Computed values

Within r²SCAN+rVV10, the etch step ClF3(g) → Cl (on 3 Mo) + 3 F (each on 3 Mo) (ClF3 breaking its Cl-F bond) on clean Mo(110) slab (1.12 nm² cell) (remark: not checked against measurements; no saddle was found) is found to have an ETS − EIS of 0.00 eV.

An interstitial O atom (O_i) in Ti in #194 (most stable site, O next to 6 Ti, O taken from O2 gas) was studied in r²SCAN (remark: this method missed its lab check on heats of solution), where its solution energy E_sol excluding zero-point energy equals -6.05 eV and its ZPE-corrected solution energy equals -6.02 eV.

Si on the Hf site (Si_Hf) in HfZrO4 in #7 (polar orthorhombic phase, Hf and Zr in alternate (001) planes, charge +1, spin 1/2, about C1 symmetry, nucleus: Zr with 7 O at 2.10 to 2.22 Å, 2.14 Å from the atom with the most spin) was studied in HSE (remark: the isotropic part is numerically unsure by about 3 MHz; the isotropic part lacks core polarization), where its isotropic ⁹¹Zr HFCC equals 8.90 MHz.

Cu on the Si site (Cu_Si) in α-quartz SiO2 in #154 (charge +1, spin 2, about C2 symmetry, nucleus: O with 2 Si at 1.61 to 1.62 Å, 4.01 Å from the atom with the most spin, mean of 2 alike) was studied in PBEsol on HSE06 geometries (remark: a lower, rearranged state exists), where its isotropic hyperfine parameter a for ¹⁷O equals -0.04 MHz, its anisotropic ¹⁷O hyperfine coupling constant b (A∥ = a + 2b) equals -1.59 MHz, its oxygen-17 quadrupole coupling constant (QCC) equals -4.88 MHz and its local spin population from Voronoi analysis equals 0.043 electrons.

Within HSE06 on r²SCAN geometries, an O atom (bonded to 3 Ga; 3.05 Å from the defect) at an O vacancy (charge 0; the missing O was bonded to 2 In and 1 Ga; nearest metals Ga at 1.6 Å, In at 1.7 Å, In at 2.2 Å, Zn at 2.7 Å and Ga at 2.7 Å) in amorphous In-Ga-Zn oxide (In:Ga:Zn = 1:3:2) (remark: such values missed their lab check; a learned potential made the glass) is found to have a ¹⁷O NMR quadrupolar coupling parameter C_Q of 5.16 MHz.

Within harmonic transition-state theory on r²SCAN+rVV10//rev-vdW-DF2, H2O* dissociation into OH* and H* on the Si-terminated (112) surface of tetragonal MoSi2 with 12.1 preadsorbed O atoms per nm² (1.24 nm² cell) (remark: the same calculation in rev-vdW-DF2 missed its lab check on clean surfaces' barriers; the surface itself rearranges; the layer has a lower arrangement that the search missed; may include a further rebuilding of the surface) is found to have a log10 k_fwd (s⁻¹) at 200 °C of 7.7, a log10 k_fwd (s⁻¹) at 300 °C of 8.5 and a log10 k_fwd (s⁻¹) at 400 °C of 9.2.

the reaction cyclo[CCCH2CH2CCHCH2CH]* + O* → cyclo[CCCH2CH2CCCH2CH]* + OH* on Rh(211) was studied in harmonic transition-state theory on r²SCAN+rVV10//rev-vdW-DF2 (remark: the same calculation in rev-vdW-DF2 missed its lab check on barriers; the slab's lower magnetic state isn't used), where its log10 of the forward reaction rate per site in s⁻¹ at unit coverages and 200 °C equals 0.0, its log10 of the forward reaction rate per site in s⁻¹ at unit coverages and 300 °C equals 2.2, its log10 of the forward reaction rate per site in s⁻¹ at unit coverages and 400 °C equals 3.9 and its log10 of the reverse rate coefficient in s⁻¹ per surface site at 300 °C, for unit coverages of the reacting species equals -5.6.

Within PBEsol ΔSCF on r²SCAN+rVV10 geometries, a C atom (bonded to 3 C and Ru; one of 2 alike) of gaseous tricarbonyl(2,3-dimethylbutadiene)ruthenium (Ru(dmbd)(CO)3) (isolated molecule) (remark: its lab check passed, but lacked some of these elements) is found to have a C 1s BE (vs. E_vac, one-point calibration to experiment) of 291.14 eV and a ΔBE(C 1s) vs. gas-phase CH4 (reference C bonded to 4 H) of 0.30 eV.

Within HSE, substitutional P on the Si site with added H near the SiO2/Si(001) interface (3.7 Å into the Si from interface 1) (remark: one site in one model; shallow levels aren't counted) is found to have an equilibrium charge state at EF = E_VBM of Si of 2 e and a stable charge state at the Si CBM of 0.00 e.

The reaction [C4H9O3P]H* + MoCl5 → [C4H9O3P]MoCl4* + HCl at a full inhibitor layer of butylphosphonic acid (bound by BuPO3H2 + OH* → PC4H10O3* + H2O; 3.4 per nm²), less one molecule per cell, on amorphous TiO2 with 4.1 OH/nm² (1.46 nm² cell, gas at 10 Pa) was studied in transition-state theory on HSE06-D3(BJ)//r²SCAN+rVV10 (remark: not checked against measurements; from a constrained structure, not a true saddle; one patch of a glass that a learned potential made; the products lie above the transition state; the reference layer relaxed to a lower form; with estimated vibrations), where its activation energy for reaction out of the adsorbed state from the Arrhenius equation at 400 °C equals 0.63 eV, its base-10 logarithm of the unimolecular rate constant from the adsorbed state in s⁻¹ at 400 °C equals 8.5 and its log10 of the probability of reaction per gas-surface collision at 400 °C equals -1.0.

Within ωB97M-V//ωB97X-D3(BJ), the gas-phase dissociation SiF(OEt)⁺ → Si(OEt) + F⁺ (remark: not checked against measurements) is found to have a ΔE of dissociation at 0 K of 14.61 eV.

Within HSE, Pca2₁ ZrO2 with 6.25% Cd on cation sites, compensated by vacancies on 3.12% of O sites (stress-free, one quasi-random Zr30Cd2O62 cell, single domain, axis 1 the long one and 3 along the polarization as counted from fluorite) (remark: not checked against measurements) is found to have an e33 of -0.96 C m⁻², an e31 of -1.43 C m⁻², an e32 of -1.59 C m⁻², an e15 of -0.21 C m⁻² and an e24 of 0.53 C m⁻².

An O atom (neighbours In at 2.09 Å (which has 5 O), In at 2.12 Å (4 O), In at 2.18 Å (6 O), In at 2.53 Å (6 O); 2.87 Å from the defect) at interstitial H (charge -1; as H on metal; nearest metals In at 1.7 Å, Zn at 2.3 Å, Ga at 3.0 Å, In at 3.4 Å and In at 3.4 Å) in amorphous In-Ga-Zn oxide (In:Ga:Zn = 2:1:1) was studied in HSE06 on r²SCAN geometries (remark: such values missed their lab check; a learned potential made the glass; usually not the lowest form at this charge), where its ¹⁷O NMR quadrupolar coupling parameter C_Q equals 3.70 MHz and its electric field gradient asymmetry parameter equals 0.35.

CaSi in #63 (stoichiometric crystal) was studied in r²SCAN + transition-state theory with r²SCAN vibrations (remark: this method missed its lab check on diffusion in compounds; uses lower magnetic states in which it wasn't relaxed; a lower path may exist), where its Ea of the net-transport (non-tracer) diffusivity of Ca along b at 300 °C equals 2.66 eV, its lg D of Ca parallel to b at 100 °C, mass-transport diffusivity rather than tracer diffusivity, D in cm² s⁻¹ equals -36.6, its lg D of Ca parallel to b at 300 °C, mass-transport diffusivity rather than tracer diffusivity, D in cm² s⁻¹ equals -24.0, its lg D of Ca parallel to b at 400 °C, mass-transport diffusivity rather than tracer diffusivity, D in cm² s⁻¹ equals -20.6, its D0 of Ca for net transport (not tracer), ∥ b equals 0.2 cm²/s and its activation volume of the non-tracer, net-transport diffusivity of Ca in the [010] direction equals 1.35 atomic volumes.

polar orthorhombic (Pca21) HfO2 with N on 3.12% of the anion sites and compensating vacancies on 1.56% of the O sites ((111) film at 0% biaxial strain, Hf32O61N2 cell) was studied in DFT-LDA (remark: not checked against measurements), where its a equals 5.189 angstrom, its unit-cell edge b equals 4.979 angstrom and its unit-cell dimension along the c axis equals 5.014 angstrom.

Within transition-state theory on rev-vdW-DF2//r²SCAN+rVV10 (no better than guessing on published processes), the initial uptake of MoCl5 after the inhibitor benzaldehyde (100 Pa; a layer with a one-molecule gap in each cell wherever it stays) on bare Mo(110) versus amorphous SiO2 with 4.1 OH per nm² (precursor at 10 Pa) (remark: this method missed its lab check on sticking probabilities; first steps on ideal surfaces, not a film's selectivity; one patch of a glass that a learned potential made; the slab has a lower form; this approach missed its lab check on selectivity; uptake on Mo(110) may be too high; uptake on SiO2 may be too low) is found to have a log10 of the uptake selectivity for Mo(110) over SiO2 (ratio of rates) at 250 °C of 2.0, a log10 of the uptake selectivity for Mo(110) over SiO2 (ratio of rates) at 400 °C of 2.5 and a log10 of the uptake selectivity for Mo(110) over SiO2 (ratio of rates) at 550 °C of 2.8.

the gas-phase reaction AlMe2(tBu) → AlMe2 + tBu was studied in ωB97M(2)//PBE0-D3(BJ) (remark: not checked against measurements), where its bond dissociation energy at 298 K (as an enthalpy) equals 296.9 kJ/mol.

an isolated Ca⁰–Bi⁰ atom pair (lowest electronic state found, spin-unrestricted) was studied in scalar-relativistic Hartree-Fock (remark: unlike r2SCAN's), where its number of unpaired electrons (nα − nβ) at r = 0.4 Å equals 3, its number of unpaired electrons (nα − nβ) at r = 0.45 Å equals 3, its number of unpaired electrons (nα − nβ) at r = 0.5 Å equals 3 and its number of unpaired electrons (nα − nβ) at r = 0.6 Å equals 3.

a pseudomorphic Nb overlayer on Pd(111) was studied in rev-vdW-DF2 (remark: the same calculation in r2SCAN+rVV10 missed its lab check on wetting), where its layer 1 addition energy per atom, relative to the equilibrium bulk metal (negative: wets) equals 0.18 eV, its per-atom energy of added monolayer 2 with the unstrained bulk metal as zero equals 0.07 eV, its per-atom energy of added monolayer 3 with the unstrained bulk metal as zero equals 0.26 eV, its areal energy cost of depositing the first monolayer from the bulk metal (negative if favorable) equals 0.42 J m-2 and its first-monolayer subsurface energy relative to the surface overlayer, per atom (negative if burial is favoured) equals -1.05 eV.

Within rev-vdW-DF2, AlClI(a) → AlCl(a) + I(a) on Al3Sc(111)-Al/Sc is found to have an Al-I bond length in the transition state (breaking bond) of 3.03 angstrom, a magnitude of the TS imaginary frequency with the slab atoms held fixed of 63 cm^-1, a net adsorbate charge at the transition state from Bader analysis of -0.73 e and a zero-point vibrational energy correction to the forward reaction barrier of -0.01 eV.

Within a collision-limit estimate on ωB97M-V//PBE0-D3(BJ), the gas-phase reaction W(NtBu)2(OMe)2 → W(NtBu)2(OMe) + OMe (remark: not checked against measurements) is found to have an upper limit of log10 k∞ (k∞ in s⁻¹) at 200 °C of -25.2, an upper limit of log10 k∞ (k∞ in s⁻¹) at 300 °C of -17.3 and an upper limit of log10 k∞ (k∞ in s⁻¹) at 400 °C of -11.8.

A C atom (in C7H18NSi, which has no bond to the surface; bonded to 3 H and Si; C-Si 1.87 Å) of reacted trimethyl(pyrrolidino)silane (turned into C7H18NSi (with H from the slab, with no bond to the surface)) on (111) surface of TiN with a full oxygen overlayer where the next nitrogen layer would lie and hydrogen on every third oxygen atom (coverage 1.08 per nm²) was studied in PBEsol ΔSCF on r²SCAN+rVV10 geometries (remark: not checked against measurements; an idealized termination; other products may be lower; a charge-transfer final state, so the main line may lie higher), where its core-level C 1s binding-energy shift (relative to C bonded to 3 H and Si in gaseous SiMe3(NC4H8), after adding the adsorbate-free surface's work function) equals 0.08 eV.

SiCl2F adsorbed on Si-terminated MnP-type RhSi(011) (axes b < a < c) was studied in rev-vdW-DF2 (remark: some starts fell apart, so it may be short-lived), where its net atoms-in-molecules (AIM) charge of the adsorbate equals -0.02 e, its ΔΦ upon adsorption (1 adsorbate per 1.58 nm²) equals 0.34 eV and its highest harmonic vibrational frequency of the adsorbate equals 792 cm^-1.

Within HSE06 on r²SCAN+rVV10 geometries, an anatase cell of 16 TiO2 units in which erbium replaces 2 of the titanium atoms and 1 oxygen atom is missing (lowest arrangement found, stress-free, space group P1) (remark: not checked against measurements; the anatase cell is probably only metastable; 4f levels left out) is found to have a theoretical band gap of 3.81 eV.

Within GGA-PBEsol, Ruddlesden-Popper Sr2TiO4 with 4 Sr replaced by Ca per 4 formula units (lowest arrangement found, stress-free, space group P-421m, the ideal Ruddlesden-Popper cell's axes a ≤ b) (remark: the same calculation in PBEsol on the r2SCAN+rVV10 structure missed its lab check) is found to have an optical dielectric constant along the a axis of 5.13, a high-frequency relative permittivity ε∞ in the b direction of 5.13 and an electronic (ion-clamped) permittivity along c of 4.82.

Within r²SCAN + T-matrix and Boltzmann transport, Mo on the B site (Mo_B) in c-BN (charge +1, 2 unpaired electrons, no free-carrier scattering, 1e20 defects/cm³) (remark: this method missed its lab check on dopants that give free carriers; leaves out scattering by the defect's spin or reorientation) is found to have a lattice thermal conductivity at room temperature with defect scattering from the mass difference only of 339 W/(m K).

Within HSE06 on r²SCAN+rVV10 geometries, a Pbcn ZrO2 (101) slab in vacuum (3 cation layers) (indexed on a 5.0 × 5.6 × 5.2 Å cell, bare) (remark: not checked against measurements; the Pbcn crystal isn't quite a minimum; the film left that phase as it relaxed, and what it became depends on the search) is found to have a surface excess energy per unit area relative to the parent crystal, averaged over both sides of 1.131 J m-2, an E_rel (reference: bulk monoclinic P21/c) of 1066.1 meV per cation and an absolute value of the vacuum-level discontinuity across the film of 0.09 eV.

Within optB88-vdW//rev-vdW-DF2, the dissociation of BHN(C(CH3)(NCH3))(CH3)* into BN(C(CH3)(NCH3))(CH3)* and H* on Cu(111) (remark: the same calculation in rev-vdW-DF2 missed its lab check) is found to have a forward activation barrier from the adsorbed reactant of 0.39 eV.

gaseous CoCl2(AsH3)⁻ (triplet, anion of: (arsine)dichlorocobalt) was studied in ωB97X-D3(BJ), where its Hirshfeld charge q(Co) equals -0.09 e, its min. signed Hirshfeld charge on one Cl atom equals -0.48 e, its maximum Hirshfeld partial charge among the Cl atoms equals -0.47 e, its Hirshfeld charge on the arsine ligand equals 0.04 e, its unpaired spin population on cobalt from Hirshfeld analysis equals 1.90 and its minimum Hirshfeld spin population on any Cl atom equals 0.04.

Within r²SCAN with half a core hole, an O atom (neighbours Ga at 1.90 Å (which has 5 O), In at 2.09 Å (6 O), In at 2.10 Å (5 O); 2.55 Å from the defect) at an O vacancy (charge +2; the missing O was bonded to 2 In and 1 Zn; nearest metals Zn at 2.1 Å, In at 2.2 Å, In at 2.4 Å, Ga at 3.1 Å and Ga at 3.4 Å) in amorphous InGaZnO4 (remark: such values missed their lab check; a learned potential made the glass) is found to have an O K-edge absorption onset shift relative to the same atom without the defect of -0.28 eV and a shift in the center of gravity of the O K-edge absorption relative to the same atom without the defect of -0.49 eV.

the gas-phase reaction Ge(iBu)4 → GeH(iBu)3 + Me2C=CH2 was studied in r²SCAN-D4//PBE0-D3(BJ) (remark: not checked against measurements), where its enthalpy of activation, ΔH‡, at T = 298 K for one step equals 330.8 kJ/mol.

Within r²SCAN, a H–O defect pair (H_i–O_As) in zinc-blende AlAs (charge 0, Cs symmetry, local vibrational mode: the 6th highest of 10 found about its light atoms, mostly of atoms other than the defect's H and O, in a phonon gap) (remark: further local modes may be missing) is found to have a fractional contribution of a nearby arsenic atom to the kinetic energy of the mode (lesser of 2 such contributions) of 0.04.